Computed values

| Crystal | Symmetry | Case | Method | Remark | Result |
|---|---|---|---|---|---|
| alpha-quartz silicon dioxide | P3_221 | complex formed by substitutional phosphorus on the silicon site and a hydrogen interstitial, charge 0, C1 symmetry, local vibrational mode: the 3rd highest of 6, a bend or wag of H across its bond to P | HSE06 at r2SCAN's lattice | may lie within the host's longitudinal optical band | harmonic wavenumber 1273 cm-1 |
| Ru (ruthenium metal) | P6_3/mmc | free-standing 0.41 nm thick (11-20) film, 3 ML thick | r²SCAN | not checked against measurements; magnetic here, unlike the bulk, perhaps spuriously | excess energy over the bulk crystal (0 K) 1.383 eV/atom; excess energy per nominal surface area (0 K) 3.32 J/m² |
| hydrogen at the coincidence interface joining Cu(111) to bcc Ta(110) | - | area per solute 0.78 nm², surface cell ratio 14:10, relative rotation 10.2°, residual Ta strain 3.1% / -2.7% | r²SCAN | not checked against measurements; an idealized interface, with no sites tried inside the Ta; the conductor would break within itself first | free-surface segregation energy from an interstitial site in bulk Cu (negative if bound) (solute on the Cu fracture surface) -0.75 eV |
| BH3/m-HfO2(-111) (clean surface) | - | not dissociated, surface concentration 0.76E14 cm-2 | r2SCAN+rVV10 | - | shortest bond from adsorbate B to surface Hf 2.73 Å; shortest bond from adsorbate H to surface Hf 2.10 Å; shortest bond from adsorbate B to surface O 1.48 Å; largest change in B-H bond length on adsorption 0.088 Å |
| CH* -> C* + H* on Si-terminated NiSi2(111) | - | - | r2SCAN+rVV10//rev-vdW-DF2 | not checked against measurements | reaction energy (each species adsorbed separately) 1.15 eV |
| rhombohedral lanthanum aluminum oxide | R-3c | hydrogen interstitial, lowest-energy configuration for each charge state | HSE06 | rough, as the host's stress is far from linear; not checked against measurements | lowest principal value of the elastic dipole (positive if it expands the crystal) (charge +1, Fermi level at the valence band top) 1.3 eV; middle principal value of the elastic dipole (positive if it expands the crystal) (charge +1, Fermi level at the valence band top) 3.0 eV; highest principal value of the elastic dipole (positive if it expands the crystal) (charge +1, Fermi level at the valence band top) 11.0 eV |
| aqueous oxidation of the Ge-H bond of GeH(GeH3)2-H (a cluster model of germanium) by H2O2 with HF | - | extra explicit H2O: 3, etchant: 1 M and preassociated, oxidation: single-step | B3LYP-D4/C-PCM | this method missed its lab check; B3LYP-D4 and ωB97M-V disagree, so the saddle may be misplaced; ωB97M-V's barriers for Ge and SiGe are far above those from measured etch rates | Gibbs energy rise at 25 °C (between the two points that set ωB97M-V's barrier) 106.7 kJ/mol |
| gas-phase electron-impact dissociative ionization e + SnH3(NiPr2) → SnH2(NiPr2)⁺ + H + 2e | - | - | ωB97M-V//ωB97X-D3(BJ) | not checked against measurements | thermochemical threshold energy at 0 K 9.38 eV |
| gallium zinc oxide (amorphous, 1 Ga per 1 Zn) | - | Zn atom (neighbours O at 1.98, 2.03, 2.07, 2.09 and 2.16 Å; nearest metal Ga at 2.92 Å; 4.75 Å from the defect) at an O vacancy holding one H (charge 0; as H on metal; the missing O was bonded to 2 Ga and 1 Zn; nearest metals Ga at 1.8 Å, Ga at 2.0 Å, Zn at 2.4 Å, Ga at 3.6 Å and Ga at 3.7 Å) | r²SCAN | a learned potential made the glass; this form is never the stable one in HSE06 | net s spin on the atom (in its PAW sphere) 0.002 electrons; net p spin on the atom (in its PAW sphere) 0.002 electrons; net d spin on the atom (in its PAW sphere) 0.004 electrons |
| the gas-phase dissociative electron attachment e⁻ + CoF3 → CoF2 + F⁻ | - | - | r2SCAN-D4//ωB97X-D3(BJ) | not checked against measurements | thermochemical threshold energy at 0 K 0.39 eV |
| reaction CH2NH2* → CH2* + NH2* on Si/Ti-terminated C54-TiSi2(131) (axes a < b < c) | - | - | RPBE//rev-vdW-DF2 | - | activation barrier from the adsorbed reactant 0.97 eV |
| interstitial Rh in amorphous TiSi | - | largest interstitial voids as initial sites, relaxed, arithmetic mean over sites | r²SCAN | a learned potential made the glass | Bader charge of Rh (at rest) -1.53 e; Bader volume of Rh (at rest) 19.2 Å³; magnetic moment of Rh (at rest) 0.0 μB; distance from Rh to its nearest atom (at rest) 2.30 Å |
| the aqueous cleavage of the Si-C bond of Si(OH)3-CH2Si(OH)3 (a cluster model of SiC or SiCO) by OH⁻ | - | 3 further explicit waters, etchant at 1 mol/L, associative path | ωB97M-V/SMD//B3LYP-D4 | this method missed its lab check | gas-phase electronic part of the Gibbs energy barrier at 25 °C 85.1 kJ/mol; continuum solvation part of the Gibbs energy barrier at 25 °C 14.8 kJ/mol; zero-point part of the Gibbs energy barrier at 25 °C -2.5 kJ/mol; thermal enthalpy part of the Gibbs energy barrier at 25 °C -0.1 kJ/mol; entropic (-TΔS) part of the Gibbs energy barrier at 25 °C 0.2 kJ/mol |
| surface reaction CHNH_ads → CNH_ads + H_ads on NiAl(110), Al/Ni termination | - | - | harmonic transition-state theory on RPBE//rev-vdW-DF2 | - | log10 of the forward rate constant in s⁻¹ (200 °C) 2.8; log10 of the forward rate constant in s⁻¹ (300 °C) 4.6; log10 of the forward rate constant in s⁻¹ (400 °C) 5.9; log10 of the backward rate constant in s⁻¹ (300 °C, per site at unit coverages) 6.7 |
| 2H-tungsten disulphide | P6_3/mmc | nickel interstitial | HSE06 | a lower state may be missing; this method missed its lab check on levels | zero phonon line (electron capture at charge +1) 1.18 eV; relaxation energy (electron capture at charge +1) 0.16 eV; mean phonon energy (electron capture at charge +1) 38 meV; lower bound on the Huang Rhys factor (electron capture at charge +1) 4.2; classical barrier to nonradiative capture (electron capture at charge +1) 1.63 eV; emission peak if radiative (electron capture at charge +1) 1.02 eV |
| c-indium sesquioxide | - | substitutional sulfur on the oxygen site, charge state q = 0 | HSE06 (partly with r2SCAN force constants) + T-matrix and Boltzmann transport | the same calculation in r2SCAN missed its lab check | threshold defect concentration (lowering the lattice thermal conductivity at 300 K by 10%) 1.1e+20 cm⁻³ |
| sinoite (disilicon dinitride oxide) | - | complex formed by oxygen on the nitrogen site and a missing silicon atom, charge -1, atom: O with 2 Si at 1.62 to 1.63 Å, part of the defect | r²SCAN | - | Bader charge of O (ground state) -1.62 e; change in the Bader charge of O (from the perfect crystal) 0.02 e |
| gas-phase addition Mo((CH3)3CN)2(N(CH3)2)2 + H2 → MoH((CH3)3CNH)((CH3)3CN)(N(CH3)2)2 | - | - | transition-state theory with Eckart tunneling on ωB97M-V//ωB97X-D3(BJ) | not checked against measurements; may be far slower at low pressure | log10 of the rate constant in cm³ molecule⁻¹ s⁻¹ (100 °C, high-pressure limit) -35.3; log10 of the rate constant in cm³ molecule⁻¹ s⁻¹ (200 °C, high-pressure limit) -30.8; log10 of the rate constant in cm³ molecule⁻¹ s⁻¹ (300 °C, high-pressure limit) -27.8; log10 of the rate constant in cm³ molecule⁻¹ s⁻¹ (400 °C, high-pressure limit) -25.6 |
| a-InGaZnO4 at a low density of 5.24 g/cm³ | - | In atom (neighbours O at 2.06, 2.10, 2.13, 2.16 and 2.33 Å; nearest metal Zn at 2.98 Å; 4.39 Å from the defect) at an O vacancy holding one H (charge 0; as H on metal; the missing O was bonded to 1 In, 1 Ga and 1 Zn; nearest metals Ga at 1.7 Å, Zn at 1.9 Å, Zn at 2.9 Å, In at 3.1 Å and In at 3.6 Å) | LAK on r2SCAN geometries | not checked against measurements; a learned potential made the glass; it may ionize in a larger cell; the isotropic part lacks core polarization | isotropic ¹¹⁵In hyperfine coupling 288 MHz; principal ¹¹⁵In hyperfine value (smallest in size) 283 MHz; principal ¹¹⁵In hyperfine value (middle in size) 284 MHz; principal ¹¹⁵In hyperfine value (largest in size) 295 MHz |
| MgHg | Pm-3m | r2SCAN structure | r²SCAN | - | mean Fermi velocity 15.8 ×10⁵ m/s |
| isomerization of the cyclic adsorbate cyclo[CCCCHCHCH]* to ring-opened CCHCHCHCC* on Ir(111) | - | - | rev-vdW-DF2 | not checked against measurements | reaction energy (each species adsorbed separately) -0.76 eV |
| Si dangling bond with back-bonds to two Si and one Ge near the interface between the HfO2/SiO2 bilayer and Si0.5Ge0.5(001) pseudomorphic to Si | - | lower Si0.5Ge0.5 (001) face against SiO2, interface 4, 0.6 Å into Si0.5Ge0.5 | HISS | one site in one model; the same calculation in HSE06 failed its lab check on Si and SiC | effective correlation energy U (charge 0) 0.95 eV |
| β-Si3N4(0001) surface with 6.0 NH2 and 6.0 NH groups per nm² | - | N atom (in C2H7AlN; bonded to 2 H and Al; accepting 3 H bonds from N) of the adsorbed product of the step N-AlEt2* + NH3 → N-AlEt(NH2)* + C2H6 (earlier: AlEt3 monomer binds at N-H and loses Et as C2H6), adsorbate coverage of 0.67 per nm² | r2SCAN ΔSCF on r2SCAN+rVV10 geometries | its lab check passed, but had no case like this; the product may have lower forms | core-level N 1s binding energy (from the vacuum level of the adsorbate-free surface, calibrated to one measured line) 401.72 eV; core-level N 1s binding-energy shift (relative to the substrate's own line) 1.30 eV; initial-state part of the N 1s shift (relative to the substrate's own line) 0.32 eV; final-state (screening) part of the N 1s shift (relative to the substrate's own line) 0.98 eV |
| β1-divanadium hydride | - | - | r2SCAN+rVV10//rev-vdW-DF2 | not checked against measurements | harmonic free energy of formation at 200 °C (from solid V and H2 gas at 1 bar) -0.083 eV/atom; harmonic free energy of formation at 300 °C (from solid V and H2 gas at 1 bar) -0.060 eV/atom; harmonic free energy of formation at 400 °C (from solid V and H2 gas at 1 bar) -0.037 eV/atom |
| C (carbon) | Fd-3m | cadmium substitutional, -2 charge state, 1 × 10²⁰ defects per cm³, excluding phonon scattering by free carriers | HSE06 (partly with r2SCAN force constants) + T-matrix and Boltzmann transport | the same calculation in r2SCAN missed its lab check on dopants that give free carriers; from a small supercell, whose images affect the defect strongly | reduction of the lattice thermal conductivity at 300 K 81 %; added thermal resistivity at 300 K 1.6 m K/kW |
| M-phase (P21/c) HfO2 (-111) film with 6 layers of metal ions and vacuum on both sides | - | bare, doped with 1 La for Hf and 1 interstitial H per 44 Å² cell, dopants in the outermost cation layer | r2SCAN+rVV10 | not checked against measurements | mean effective coordination number of La 5.9; mean bond length of La 2.385 Å; mean Bader charge of La 2.16 e; shortest distance from La to H 3.38 Å; mean change in the bond vectors far from the dopants 0.01 Å |
| Si (elemental silicon) | Fd-3m | interstitial Cl at the 90° Shockley partial, Burgers vector 1/6⟨112⟩, line along ⟨110⟩, glide plane (111), core structure: glide set, with the double-period reconstruction, one defect per 15.4 Å of line | dielectric-dependent r2SCAN hybrid on r2SCAN geometries | the same calculation in r2SCAN missed its lab check | binding energy to the dislocation (positive if they attract, charge +1) 1.81 eV |
| a free-standing (101) film of 5 cation layers cut from tetragonal (P42/nmc) ZrO2 | - | indexed on a 3.6 × 3.6 × 5.2 Å cell, with 1 HF taken up on each face per 45 Å² cell | r2SCAN+rVV10 | the same calculation in HSE06 missed its lab check; sensitive to the arrangement of H; the k-mesh can miss a band edge | ionisation energy (from the bulk band edge, mean of both faces) 7.83 eV |
| NiSi(010) (bare, space group Pnma, shortest axis b) | - | RuO4 adsorbed, lateral cell area 1.13 nm², under 10 Pa of gas | transition-state theory on r2SCAN+rVV10 | not checked against measurements; the adsorbed molecule has a nearly broken bond; the slab has a lower form | log10 of the equilibrium fractional coverage by the intact molecule, ignoring reactions (250 °C) 0.0 |
| RhSi (rhodium monosilicide) | Pnma | substitutional phosphorus on the silicon site | PBEsol + defect scattering theory | not checked against measurements; only the initial slope, as a whole at.% may add far less; may not be converged with the cell's size | residual resistivity in the dilute limit (averaged over directions) 21.1 μΩ cm per at.% |
| a shorted capacitor of polar (Pca21) Hf0.5Zr0.5O2 (111) between Al(111) electrodes | - | 6 cation planes thick, ordered alloy, fcc Al strained to fit the film, abrupt single-domain model, polarization counted from cubic fluorite | r2SCAN+rVV10 | not checked against measurements | out-of-plane electric field in the film (negative if it opposes the polarization) 0.5 MV/cm |
| orthorhombic Hf0.5Zr0.5O2(100) film on an amorphous SiO2 substrate | - | Hf atom (bonded to 7 O at 1.94 to 2.31 Å; 3.8 Å from the defect's centre; 1.4 Å into the orthorhombic Hf0.5Zr0.5O2 from the interface) at interstitial H (charge +1; 1.4 Å into the amorphous SiO2 from the interface) in a stack | r2SCAN ΔSCF on HSE06 geometries | atoms' shifts narrowly missed their lab check; one small model of the interface; the alloy is an ordered stand-in; the frozen core made Hf's shifts 21% too large in test molecules | core-level Hf 4f binding-energy shift (relative to the same atom without the defect) 0.19 eV |